Compound	Space group	Theory	Result
BaClI	F-43m, cubic	GGA-PBEsol	atomic volume 39.5 Å³/atom
RuCo₂NiSi₄	R-3m, rhombohedral	GGA-PBEsol	computed bandgap energy 0.00 eV